We ran PBEsol on a neutral monovacancy in Ir (27 atoms per supercell) and found that its DOS within ~0.4 eV of EF is 0.992 states/eV per atom. When Ga substituting for Co in CoNi2Al3 (P-3m1) (1 in 6) is calculated with PBEsol, the DOS within ~0.4 eV of EF is 0.508 states/eV per atom. We ran PBEsol on Mo2Ta2C3 (#8) and found that its DOS within ~0.4 eV of EF is 0.484 states/eV per atom. When Ge replacing Al (next to 8 Al, 2 Nb and 2 Ta) in Al6NbTa (#12) (8.33% Ge-doped) is calculated with LAK, the DOS within ~0.4 eV of EF is 0.224 states/eV per atom. When neutral N on the C site in Zr3HfCN3 (#38) (32 atoms per supercell) is calculated with r²SCAN, the DOS within ~0.4 eV of EF is 0.277 states/eV per atom. When Br replacing Se in pyrite-type PdSe2 (1 out of 16) is calculated with LDA, the DOS within ~0.4 eV of EF is 0.553 states/eV per atom. We ran PBEsol on In replacing Al in AlSrSi (#187) (1 out of 8) and found that its DOS within ~0.4 eV of EF is 0.389 states/eV per atom. When Cd (#225) is calculated with vdW-DF-C09 (remark: doubtful), the DOS within ~0.4 eV of EF is 0.366 states/eV per atom. We ran PBE on NbB2 (#65) and found that its DOS within ~0.4 eV of EF is 0.335 states/eV per atom. When a substitutional Fe impurity in Rh (3.7% Fe-doped) is calculated with r²SCAN, the DOS within ~0.4 eV of EF is 1.312 states/eV per atom, the electron spin polarization in an energy window around EF is 6.62 %, the net spin magnetisation per cell is 3.124 Bohr magnetons and the maximum local spin moment is 3.312 Bohr magnetons. We ran LDA on Zn replacing Si (next to 1 Ge, 4 Mo, 4 Si and 1 Ta) in MoTaGeSi3 (#99) (8.33% Zn-doped) and found that its DOS within ~0.4 eV of EF is 0.304 states/eV per atom. When Al replacing Sn in a sheet of TiMgSnTe4 (1 out of 4) is calculated with PBE, the DOS within ~0.4 eV of EF is 0.527 states/eV per atom, the electron spin polarization in an energy window around EF is 37.19 %, the net spin magnetisation per cell is 2.28 Bohr magnetons and the maximum local spin moment is 0.595 Bohr magnetons.